## non-crystalline In–Ga–Zn oxide with [In]:[Ga]:[Zn] = 1:4:1, Ga atom (with a share of the trapped electrons; neighbours O at 1.96, 2.01 and 2.03 Å; nearest metal Ga at 3.11 Å; 1.55 Å from the defect) at an O vacancy (charge 0; the missing O was bonded to 1 In and 3 Ga; nearest metals Ga at 1.5 Å, Ga at 2.0 Å, Ga at 2.4 Å, In at 2.5 Å and Ga at 3.2 Å)
HSE06 on r2SCAN geometries results
remark: such values missed their lab check; a learned potential made the glass
quadrupole interaction constant C_Q of the ⁷¹Ga nucleus: -29.4 MHz
electric field gradient asymmetry parameter: 0.56

## Al₈SbAs₇ in F-43m, #216, interstitial Ag, chemically ordered alloy, growth conditions giving the lowest formation energy, Δμ(Ag) = 0 eV with respect to elemental Ag
r2SCAN with HSE06 band edges results
remark: a lower state may be missing; not checked against measurements
charge-state +1 formation energy (E_F at the VB maximum): 0.87 eV
charge-state -1 formation energy (E_F at the VB maximum): 4.33 eV
energy of defect formation with the Fermi level at the gap centre: 1.69 eV

## Si-site C complexed with F in the vicinity of the interface between SiO₂ and basal-plane 4H-SiC, 3.2 Å into the 4H-SiC from its (0001) silicon-face interface with SiO₂ (interface 1)
HSE06 results
remark: one site in one model; a metastable level; includes a wider rearrangement of the stack; its depth differs with its charge; this method missed its lab check
+2/+1 trap level above the valence band edge of 4H-SiC: 0.22 eV

## C in Fd-3m, Na on C's site, net spin 2 μB at charge +1 and 3 μB at charge 0, in a metastable form at charge +1
HISS results
remark: may be a broken-symmetry spin state
offset ΔQ of the potential energy curve minima for charge states +1 and 0: 0.27 amu^½ Å
peak atomic displacement for the +1/0 charge-state pair: 0.03 Å

## O interstitial in amorphous InGaZnO₄, at a site where it rests at charge 0 as a peroxide ion, with O bonded to Ga at 1.86 Å, and O bonded to Zn at 2.01 Å, In at 2.15 Å
HSE06 results
remark: a learned potential made the glass; not checked against measurements, and a related check on crystals missed; the RPA puts such levels lower in energy; one site in one model; includes a lasting rearrangement of the glass
charge-state transition level (0/2−) under the CBM: 1.12 eV

## V_N near the Si₃N₄/Al₀.₂₅Ga₀.₇₅N interface on the polar faces of Al₀.₂₅Ga₀.₇₅N, d = 5.5 Å into a-Si₃N₄ from the metal-polar (0001) Al₀.₂₅Ga₀.₇₅N interface (#1), 3 Si nearest neighbours
TASK results
remark: one site in one model; the defect moves or rebonds away from this site; the same calculation in HSE06 missed its lab check
(+1/-1) charge transition level above the VBM of Al₀.₂₅Ga₀.₇₅N: 2.22 eV

## Cu_Sc substitutional defect at the coincidence-site interface of Al₃Sc(111) and N-terminated WC-structured TaN(0001), one impurity atom per 0.87 nm², near-coincidence match of 1:4 surface cells, in-plane rotation 0°, misfit accommodated by straining TaN -1.6% and -1.6%
PBEsol results
remark: the same calculation in r2SCAN missed its lab check; an idealized interface, with no sites tried inside the TaN; the conductor would break within itself first; the fracture surfaces are metastable
change in ideal work of separation per segregant atom, Rice-Wang thermodynamic model, segregant on the TaN fracture surface (negative if embrittling): 0.80 eV

## wurtzite AlN in P63mc, Ca on Al's site next to a vacancy of N, in its lowest form at each charge
r²SCAN results
remark: not checked against measurements
P_min (q = +2, E_F at VBM), lowest principal value of the elastic dipole tensor P_ij (P > 0 for expansion): 13.3 eV
P_2 (principal elastic dipole components ordered P_1 ≤ P_2 ≤ P_3, positive = expansive), q = +2, E_F = E_VBM: 13.8 eV
maximum principal elastic dipole, charge +2, E_F − E_VBM = 0 (positive for expansion): 23.9 eV

## germanium (100)-(2×1) with a single hydrogen on each dimer atom, after adsorbing 3.1 HCl per square nanometre, removal of one surface atom as GeHCl2(g), A = 1.28 nm² per surface cell
RPBE//r2SCAN+rVV10 results
remark: not checked against measurements; a rebuilt layer, which a real surface needn't reach; an upper bound
lowest removal energy found among the sites, with any ligands supplied by the surface: 1.89 eV

## amorphous In-Ga oxide (In:Ga = 2:1), O atom (bonded to 4 In; 2.96 Å from the defect) at an O vacancy holding two H (charge +2; as one H on metal and a hydroxyl; the missing O was bonded to 1 In and 2 Ga; nearest metals Ga at 2.0 Å, Ga at 2.1 Å, In at 2.4 Å, In at 3.0 Å and Ga at 3.7 Å)
r²SCAN results
remark: not checked against measurements; a learned potential made the glass; without the cell's charged background, about 0.2 eV higher per unit of positive charge; with the core hole its sign may differ
initial-state O 1s core-level binding energy shift relative to the O average in the defect-free film: 0.12 eV
initial-state O 1s core-level shift (CLS) from the same atom's binding energy in the pristine structure: 0.14 eV

## single Bi atom adsorbed at the B step edge (triangular microfacet) of Pd(111)
transition-state theory on PBEsol results
remark: the same calculation in r2SCAN+rVV10 missed its lab check on barriers; the program warned about an electronic state
terrace diffusion hop rate per path at 25 °C: 1.8e+10 s⁻¹
terrace diffusion hop rate per path at 100 °C: 4.3e+10 s⁻¹

## hafnon (HfSiO₄), Co replacing Hf, charge -1, spin 2, about C2v symmetry, nucleus: O with 1 Si at 1.63 Å, 1 Co at 2.07 Å and 1 Hf at 2.23 Å, 2.07 Å from the atom with the most spin, mean of 2 alike
PBEsol on HSE06 geometries results
isotropic hyperfine interaction with the oxygen-17 nucleus: -21.9 MHz
¹⁷O dipolar hyperfine coupling T (A∥ = a_iso + 2T): -3.20 MHz
¹⁷O NQCC: -3.64 MHz
Voronoi spin population of the atom: 0.126 electrons

## amorphous InGaO_x (In/Ga = 1/1), O atom (neighbours Ga at 1.92 Å (which has 5 O), Ga at 1.99 Å (6 O), Ga at 2.11 Å (5 O), In at 2.30 Å (4 O); 3.49 Å from the defect) at an O vacancy holding one H (charge 0; as H on metal; the missing O was bonded to 1 In and 2 Ga; nearest metals Ga at 2.0 Å, Ga at 2.3 Å, In at 2.4 Å, In at 2.7 Å and In at 3.5 Å)
HSE06 on r2SCAN geometries results
remark: not checked against measurements; a learned potential made the glass; this form is never the stable one in HSE06
¹⁷O a_iso: -45.3 MHz
¹⁷O hyperfine tensor eigenvalue closest to zero: -32.2 MHz
intermediate-magnitude principal component of the oxygen-17 hyperfine interaction: -32.4 MHz
largest-magnitude principal value of the ¹⁷O hyperfine tensor: -71.3 MHz

## polar orthorhombic (Pca21) Hf0.5Zr0.5O2 with Ti on 12.5% of the cation sites, (001) film at -2% biaxial strain, one quasi-random Hf14Zr14Ti4O64 cell, single domain, axis 1 the long one and 3 along the polarization as counted from fluorite
r2SCAN+rVV10 results
remark: not checked against measurements
piezoelectric coefficient e33: -0.89 C m⁻²
piezoelectric coefficient e31: -1.47 C m⁻²
piezoelectric coefficient e32: -2.06 C m⁻²
piezoelectric coefficient e15: -0.19 C m⁻²
piezoelectric coefficient e24: 0.93 C m⁻²

## amorphous GaZnO_x (Ga/Zn = 1/1), Zn atom (with a share of the trapped electrons; neighbours O at 1.90 and 2.01 Å; nearest metal Zn at 2.38 Å; 1.88 Å from the defect) at an O vacancy (charge 0; the missing O was bonded to 4 Zn; nearest metals Zn at 1.8 Å, Zn at 1.8 Å, Zn at 1.9 Å, Zn at 3.0 Å and Ga at 3.3 Å)
r²SCAN results
remark: such values missed their lab check; a learned potential made the glass
⁶⁷Zn C_Q: 41.3 MHz
electric field gradient asymmetry parameter: 0.66

## the reaction Mo(CH2CHCH2)Cp(CO)2* → Mo(CH2CHCH2)(CO)2* + (Cp)* on Mo(321) precovered with 10.8 H per nm², 1.67 nm² cell
harmonic transition-state theory on r2SCAN+rVV10//rev-vdW-DF2 results
remark: the same calculation in rev-vdW-DF2 missed its lab check on clean surfaces' barriers; an adsorbate's ring lies on the surface, and has nearly left its metal; the barrier may be too high, as the path starts above the reactants' lowest state; may be too fast, as any rise to the separated fragments isn't counted
log10 of the forward rate constant in s⁻¹ at 200 °C: 8.0
log10 of the forward rate constant in s⁻¹ at 300 °C: 9.0
log10 of the forward rate constant in s⁻¹ at 400 °C: 9.7

## PtAl₂ in Fm-3m, #225, Br interstitial migration, in its equilibrium configuration Br kicks out a host Pt atom and occupies its site
PBEsol on rescaled r2SCAN geometries results
remark: not checked against measurements; the lowest interstitial has a host atom off its site, which may take a high barrier to reach; in the undisturbed crystal it would dissolve less, bind to vacancies much more strongly and perhaps move faster; reaching this path from the most stable site may cost more
3D migration energy barrier E_m without zero-point correction: 2.54 eV
migration energy E_m for three-dimensional diffusion including r2SCAN ZPE: 2.53 eV

## amorphous GaZnO_x (Ga/Zn = 1/2), O atom (bonded to 1 Ga and 3 Zn; 3.12 Å from the defect) at an O vacancy (charge 0; the missing O was bonded to 3 Ga; nearest metals Ga at 1.4 Å, Ga at 1.7 Å, Ga at 2.4 Å, Zn at 3.4 Å and Zn at 3.7 Å)
r²SCAN results
remark: such values missed their lab check; a learned potential made the glass; includes a lasting rearrangement of the glass
oxygen-17 quadrupolar coupling C_Q: -1.94 MHz
electric field gradient asymmetry parameter: 0.25

## the reaction CH3CH(CH3)NH* → CH3CH(CH3)N* + H* on Al-terminated Ni2Al3(10-11)
RPBE//rev-vdW-DF2 results
transition-state energy relative to the adsorbed reactant: 1.75 eV

## otherwise H-covered Si(001)-2×1, band of the Si-Si stretch of SiH3 bonded to Si (mixed with the motion of the slab's own bonds; one mode per cell) at the reacting site after the step Si2H6(g) → SiH3* + SiH3* (at the two atoms of one dimer (bare Si and bare C)), 2.4 nm² cell
r2SCAN+rVV10 results
remark: the product may have lower forms
average bond length for the stretching mode: 2.343 Å
Cartesian IFC between the bonded atoms in the bond direction: 9.0 eV/Å²

## InN (P63mc) with S on 1.39% of the N sites (4.5×10²⁰ cm⁻³), periodic array of neutral dopants, at the undoped r2SCAN lattice, no spin-orbit coupling
r²SCAN results
remark: not checked against measurements
Fermi level relative to the conduction band minimum of the undoped host at the same electron concentration with a jellium background: 1.255 eV

## NbB2 in P6/mmm, Pd migration by the vacancy mechanism, on Nb's site, paired with a vacancy of Nb
RPBE on r2SCAN geometries results
remark: not checked against measurements; an upper bound; activation energies built on it missed their lab check
barrier to migration parallel to the (001) plane: 4.83 eV
upper-bound activation energy for migration in three dimensions: 7.53 eV
energy of the highest solute–vacancy exchange transition state above the lowest-energy solute–vacancy pair: 0.64 eV

## monoclinic HfO2 in P21/c, Sr on Hf's site next to interstitial Li, charge 0, spin 1/2, about C1 symmetry, nucleus: Hf with 7 O at 2.02 to 2.21 Å, 2.2 Å from the atom with the most spin
DD-PBE0 on HSE06 geometries results
remark: this charge is never the stable one; the isotropic part lacks core polarization
¹⁷⁷Hf isotropic hyperfine parameter a_iso: -8.83 MHz
axial part (A∥ − A_iso)/2 of the ¹⁷⁷Hf hyperfine tensor: -0.34 MHz

## hydroxylated wurtzite ZnO(0001) with 5.6 bridging OH/nm², reaction OH* + NH3 → NH2* + H2O (surface group's replacement), lateral cell area of 1.08 nm²
r2SCAN+rVV10 results
remark: not checked against measurements; the polar slab has an unscreened field
precursor-state adsorption energy before reaction (negative = bound): -1.12 eV